{"formula": "(Mg, Hf)-codoped w-GaN with Mg on 8.33% and Hf on 8.33% of cation sites", "case": "fully relaxed Ga40Mg4Hf4N48 supercell, one special quasi-random structure", "xc": "DFT-PBEsol", "remark": "the same calculation in r2SCAN+rVV10 missed its lab check", "ε_∞ perpendicular to c": 5.99, "ε_∞ parallel to c": 6.22}
{"formula": "amorphous InGaZnO_x (In/Ga/Zn molar ratio 1/3/2)", "case": "Ga atom (bonded to 4 O at 1.81 to 1.87 Å), pristine, quenched model 7", "xc": "DFT-r2SCAN", "remark": "such values missed their lab check; a learned potential made the glass; the sign means little, as η is near 1", "⁷¹Ga quadrupole coupling constant (C_Q) [MHz]": -13.7, "electric-field-gradient (EFG) asymmetry η": 0.97}
{"formula": "amorphous InGaZnO_x (In/Ga/Zn molar ratio 1/3/6)", "case": "O atom (bonded to 2 Ga and 1 Zn; 3.50 Å from the defect) at interstitial H (charge +1; as a hydroxyl; nearest metals Zn at 2.5 Å, Zn at 2.5 Å, In at 2.7 Å, Ga at 2.9 Å and Zn at 3.0 Å)", "xc": "HSE06 on r2SCAN geometries", "remark": "such values missed their lab check; a learned potential made the glass; the structure isn't a minimum in HSE06", "¹⁷O NMR quadrupolar coupling parameter C_Q [MHz]": 5.72}
{"formula": "beryllium-doped tetragonal HfO2 (space group P42/nmc) with Be on 6.25% of its cation sites and compensating vacancies on 3.12% of its O sites", "case": "fully relaxed Hf30Be2O62 supercell, one special quasi-random structure", "xc": "DFT-HSE06", "remark": "not checked against measurements; the tetragonal cell is distorted, and is tetragonal only on average", "mean optical dielectric constant": 4.29}
{"formula": "Al-terminated RuAl(100) slab with adsorbed cyclo[CH2CHCHCHCHCH]", "xc": "rev-vdW-DF2", "closest C(ads)–Al(surf) contact [Å]": 2.05, "maximum C–C bond distance in the adsorbate [Å]": 1.54}
{"formula": "O-site Cl dopant in amorphous InGaZnO (In/Ga/Zn = 1/1/2)", "case": "oxygen site, nearest neighbors in the defect-free cell: Ga 1.90 Å, Zn 2.08 Å, In 2.09 Å, Zn 2.25 Å", "xc": "DFT-HSE06", "remark": "a learned potential made the glass; not checked against measurements; one site in one model", "V_O filling energy per ½Cl2 (charge 0 vacant, +1 occupied, ε_F at the CBM, negative if energy is released) [eV]": -1.39, "V_O filling energy per ½Cl2 (charge +2 vacant, +1 occupied, ε_F at the CBM, negative if energy is released) [eV]": -1.61}
{"formula": "a-HfO2 with a surface OH coverage of 6.7 per nm²", "case": "reaction HfCp(NMe2)3 → HfCp(NMe2)3* (between the inhibitors; HfCp(NMe2)3 = (cyclopentadienyl)tris(dimethylamido)hafnium) at a full inhibitor layer of 1,3-dimethylimidazol-2-ylidene (bound by IMe + H* → C5H9N2*; 0.8 per nm²), 1.19 nm² surface unit cell", "xc": "optB88-vdW//r2SCAN+rVV10", "remark": "not checked against measurements; one patch of a glass that a learned potential made", "ΔE_rxn (separated reactants → adsorbed products) [eV]": -1.89}
{"formula": "reaction Co(iPr-dad)2(g) + 2 SiH2I2(g) → CoSi2(s) + 3 CH3CCH(g) + 2 CH3CN(g) + 1/2 C2H4(g) + 2 HCN(g) + 5 H2(g) + 4 HI(g)", "case": "iPr-dad: 1,4-diisopropyl-1,4-diazabutadiene", "xc": "ωB97M-V with measured sublimation enthalpies and rev-vdW-DF2's formation energy of the solid", "remark": "this method missed its lab check", "heat of reaction at 298 K (ΔH) [eV]": 11.60}
{"formula": "bare (0001) face of ruthenium", "case": "tricarbonyl(1,3-cyclohexadiene)ruthenium adsorbed on a full inhibitor layer of ethanol (bound by EtOH → C2H5O* + ½ H2; 5.7 per nm²), 1.57 nm² surface unit cell", "xc": "r2SCAN+rVV10", "remark": "not checked against measurements; it binds more strongly between the inhibitors", "molecular adsorption energy (negative if bound) [eV]": -0.48}
{"formula": "amorphous In-Ga mixed oxide with a molar In-to-Ga ratio of 1:1", "case": "O atom (bonded to 1 In and 2 Ga; 2.87 Å from the defect) at an O vacancy holding one H (charge -1; as H on metal; the missing O was bonded to 3 In and 1 Ga; nearest metals In at 2.0 Å, Ga at 2.1 Å, In at 2.2 Å, In at 2.4 Å and Ga at 3.2 Å)", "xc": "DFT-r2SCAN", "remark": "such values missed their lab check; a learned potential made the glass; it may ionize in a larger cell; metals trap two of the electrons, and in HSE06 such forms are almost never as stable as charge +1", "¹⁷O NMR quadrupolar coupling parameter C_Q [MHz]": 4.00, "electric-field-gradient (EFG) asymmetry η": 0.53}
{"formula": "added nitrogen atom in amorphous TaN", "case": "ensemble average over cells, no zero-point contribution", "xc": "RPBE on rescaled r2SCAN geometries", "remark": "not checked against measurements; the glass itself settled at a site, which makes this unsure; a most stable site has a host atom moved to another place, and a lower one may have been missed; a learned potential made the glass", "energy change per atom on dissolving from N2 gas into the most stable site [eV]": -1.23}
{"formula": "α-quartz SiO2(0001) with 9.7 Q2 silanols (OH groups) per nm²", "case": "etch step (*O)SiF3 + HF(g) → *OH + SiF4(g) (HF breaking the last Si-O back bond; once the site has reacted with 1 HF), surface unit cell of 1.44 nm²", "xc": "RPBE//r2SCAN+rVV10", "remark": "not checked against measurements", "binding energy of the reactant on the surface before reaction (negative if bound) [eV]": -0.15, "ΔE_rxn (separated reactants → separated products) [eV]": -1.08, "reaction energy from the separated reactants to the adsorbed products, before desorption [eV]": -0.50, "E_des(product) [eV]": -0.58}
{"formula": "Ge1 Pt1 Sr1", "sg": "No. 198", "case": "crystal structure from r2SCAN", "xc": "DFT-HSE06", "G/A (ballistic) across (001) [×10¹⁵ S/m²]": 0.169, "G/A (ballistic) across (110) [×10¹⁵ S/m²]": 0.181, "G/A (ballistic) across (111) [×10¹⁵ S/m²]": 0.188}
{"formula": "As1 In1", "case": "chlorine dopant on an arsenic site, charge state +2", "xc": "DFT-r2SCAN", "remark": "the host's gap nearly or wholly closes in this functional", "force constant k of the Cl–In stretch (4 nearest In atoms) [eV/Å²]": -0.2}
{"formula": "V_O in low-density a-InGaZnO4 (4.75 g/cm³)", "case": "structure 2, 168 atoms per cell", "xc": "DD-PBE0 + transition-state theory with r2SCAN prefactors", "remark": "a learned potential made the glass; not checked against measurements; the highest saddle's energy is only estimated", "Arrhenius activation energy of the defect diffusivity (q = +2, 100–400 °C) [eV]": 1.97, "log10 of the Arrhenius prefactor of the diffusivity in cm²/s for charge +2 between 100 and 400 °C": 0.0}
{"formula": "a free-standing (100) film of 6 cation layers cut from polar orthorhombic (Pca21) Hf0.5Zr0.5O2", "case": "polar axis c, Hf and Zr in alternate planes, with 1 × (O replaced by 2 Cl) on each face per 26 Å² cell", "xc": "r2SCAN+rVV10", "remark": "not checked against measurements", "mean bond length of oxygen with 3 cation neighbours on the positively polarised face [Å]": 2.09, "average Bader charge on O atoms bonded to 3 cations at the positively polarized surface [e]": -1.32}
{"formula": "monoclinic ZrO2", "sg": "No. 14", "case": "niobium dopant on a zirconium site, energetically preferred configuration in each charge state", "xc": "DD-r2SCAN", "remark": "not checked against measurements", "Ω_rel for q = -1 with E_F at the valence-band maximum [Å3]": 2.6, "ΔV_rel (q = -1, E_F = E_C) [Å3]": 2.3}
{"formula": "cubic SrTiO3", "sg": "No. 221", "case": "phosphorus dopant on a titanium site, dopant-favourable growth limit, (Δμ_P, Δμ_Ti) = (-0.18, -2.47) eV with respect to the elements", "xc": "r2SCAN with HSE06 band edges + a hydrogenic model with r2SCAN's band mass", "remark": "not checked against measurements", "E_form at the VBM (q = 0) [eV]": 3.12}
{"formula": "an isolated pair of neutral F and Br atoms", "case": "lowest electronic state found, head-on collision, by centre-of-mass energy", "xc": "scalar-relativistic r2SCAN", "remark": "not checked against measurements", "r_min at 1 eV [Å]": 1.392, "r_min at 3 eV [Å]": 1.333, "r_min at 10 eV [Å]": 1.210, "r_min at 30 eV [Å]": 1.050, "r_min at 100 eV [Å]": 0.846, "r_min at 300 eV [Å]": 0.644}
{"formula": "free-standing slab model of the anatase (I41/amd) TiO2 (100) surface containing 4 cation layers", "case": "adsorbate-free", "xc": "r2SCAN+rVV10", "remark": "not checked against measurements; the k-mesh can miss a band edge", "average ionization potential of the two surfaces [eV]": 7.50, "mean of the top- and bottom-surface EAs [eV]": 4.68, "calculated VBM–CBM gap (counting any surface states) [eV]": 2.82}
{"formula": "surface-bound OH on the Ni-terminated (100) plane of delta-phase Ni2Si (unit-cell axes b < a < c)", "case": "1.05 nm² surface supercell", "xc": "rev-vdW-DF2", "remark": "not checked against measurements", "average formation energy per adsorbate with respect to H2O and H2 gases, 1.0 adsorbates/nm² [eV]": -0.66, "average formation energy per adsorbate with respect to H2O and H2 gases, 3.8 adsorbates/nm² [eV]": -0.71, "average formation energy per adsorbate with respect to H2O and H2 gases, 5.7 adsorbates/nm² [eV]": -0.59}
{"formula": "the aqueous equilibrium [Cd(H2O)7]²⁺ + C2H7NO ⇌ [Cd(C2H7NO)(H2O)4]²⁺ + 3 H2O", "case": "ligand, in any protonation state: ethanolamine", "xc": "DLPNO-CCSD(T)/CBS//B3LYP-D4 plus ωB97M-V/SMD solvation with no outer waters", "remark": "the same calculation in ωB97M-V/SMD missed its lab check; the method's mean absolute error on like measurements is 9.5 log units", "base-10 logarithm of the binding constant K at 25 °C": 8.4}
{"formula": "Al1 La1 Pt1", "sg": "No. 62", "case": "at the r2SCAN equilibrium geometry, lattice constants ordered b < a < c", "xc": "LAK + Boltzmann transport with a constant mean free path", "remark": "not checked against measurements", "Δρ_⊥/ρ_0 (orbital, averaged over three axes, Bλ = 100 T·nm) [%]": 3.6, "Δρ_⊥/ρ_0 (orbital, averaged over three axes, Bλ = 1000 T·nm) [%]": 88, "longitudinal orbital MR ratio [ρ(B) − ρ(0)]/ρ(0) at Bℓ = 100 T nm, three-axis mean [%]": 1.8, "longitudinal orbital MR ratio [ρ(B) − ρ(0)]/ρ(0) at Bℓ = 1000 T nm, three-axis mean [%]": 32}
{"formula": "AlMe3/Ge(100)-(2×1):Cl with one Cl on each dimer atom", "case": "associative (non-dissociative) adsorption at 0.78 nm⁻²", "xc": "rev-vdW-DF2//r2SCAN+rVV10", "remark": "not checked against measurements; at best metastable, as a reacted form is lower in r2SCAN+rVV10", "adsorption energy referenced to half a gas-phase Al2Me6 dimer [eV]": 0.09}
{"formula": "the reaction Co(CO)2(NO)* → Co(CO)(NO)* + CO* on Al/Co-terminated CoAl(110)", "xc": "optB88-vdW//rev-vdW-DF2", "remark": "the same calculation in rev-vdW-DF2 missed its lab check", "transition-state energy relative to the adsorbed reactant [eV]": 0.31}
{"formula": "amorphous In-Zn mixed oxide with a molar In-to-Zn ratio of 1:3", "case": "O atom (neighbours Zn at 1.91 Å (which has 4 O), Zn at 1.92 Å (3 O), Zn at 2.12 Å (5 O), Zn at 2.15 Å (5 O); 3.43 Å from the defect) at an O vacancy (charge +1; the missing O was bonded to 1 In and 3 Zn; nearest metals Zn at 1.9 Å, Zn at 2.0 Å, Zn at 2.4 Å, In at 2.6 Å and Zn at 3.1 Å)", "xc": "HSE06 on r2SCAN geometries", "remark": "not checked against measurements; a learned potential made the glass; it may ionize in a larger cell; this form is never the stable one in HSE06", "¹⁷O isotropic hyperfine coupling constant [MHz]": -21.7, "smallest-magnitude principal component of the oxygen-17 hyperfine interaction [MHz]": -15.8, "¹⁷O HFC tensor principal value of intermediate magnitude [MHz]": -16.1, "principal ¹⁷O hyperfine coupling constant of largest magnitude [MHz]": -33.2}
{"formula": "gaseous Zr(vinyl)(OMe)3", "xc": "PBE0-D3(BJ)", "central-atom-to-ligand Zr-C distance [Å]": 2.239, "central-atom-to-ligand Zr-O distance [Å]": 1.920, "q(Zr) of the central atom, IAO [e]": 1.55, "QTAIM charge on the central Zr [e]": 2.54}
{"formula": "B2 Ni1 Ta1", "sg": "No. 62", "case": "at the r2SCAN equilibrium geometry, lattice constants ordered b < a < c", "xc": "DFT-PBEsol", "G/A (ballistic) across (111) [×10¹⁵ S/m²]": 0.345}
{"formula": "16-formula-unit anatase TiO2 cell containing 1 substitutional Ga_Ti and 1 interstitial Li_i", "case": "most stable of the configurations tested, unstressed C2 structure, axes as in ideal anatase with a ≤ b, single-domain constant-strain values at 0 K", "xc": "DFT (LDA)", "remark": "the same calculation in r2SCAN+rVV10 missed its lab check", "avg. static dielectric constant κ": 44.4, "total (electronic + ionic) dielectric constant along a": 52.8, "static dielectric tensor component ε_bb": 52.8, "static permittivity ε_c": 27.5}
{"formula": "Lu6 Ni2 Sn1", "sg": "No. 71", "case": "r²SCAN geometry, a < b < c setting", "xc": "DFT-HSE06", "G/A (ballistic) across (001) [×10¹⁵ S/m²]": 0.104, "G/A (ballistic) across (100) [×10¹⁵ S/m²]": 0.142, "G/A (ballistic) across (010) [×10¹⁵ S/m²]": 0.108, "G/A (ballistic) across (110) [×10¹⁵ S/m²]": 0.128, "G/A (ballistic) across (101) [×10¹⁵ S/m²]": 0.129, "G/A (ballistic) across (011) [×10¹⁵ S/m²]": 0.108}
{"formula": "the aqueous conversion of [TeO2F2(OH)2]²⁻ (octahedral, singlet) to [TeO3F2]²⁻ (trigonal bipyramidal, singlet)", "case": "balanced by liquid water", "xc": "ωB97M-V/SMD//B3LYP-D4 with no outer waters", "remark": "not checked against measurements", "change in standard Gibbs free energy at 25 °C [kJ/mol]": 0.0}
{"formula": "3-cation-layer free-standing (110) slab of NaCl-type GaN (Fm-3m)", "case": "adsorbate-free", "xc": "PBEsol on r2SCAN+rVV10 geometries", "remark": "not checked against measurements", "energy of the crystal that it was cut from relative to the bulk wurtzite (P63mc) phase [meV per cation]": 873.2}